r2SCAN run on a-InGaZnO4 at a low density of 5.53 g/cm³, O atom (bonded to 4 Zn; to 5 Zn without the defect; 3.47 Å from the defect) at an O vacancy (charge +2; the missing O was bonded to 1 In, 1 Ga and 1 Zn; nearest metals Ga at 1.8 Å, Zn at 1.8 Å, In at 2.2 Å, Zn at 2.8 Å and Zn at 3.3 Å) (remark: not checked against measurements; a learned potential made the glass; without the cell's charged background, about 0.2 eV higher per unit of positive charge; with the core hole its sign may differ) finished: initial-state O 1s binding energy relative to the average for oxygen in the defect-free film = 0.06 eV, defect-induced initial-state shift in the O 1s binding energy of the same atom = -0.32 eV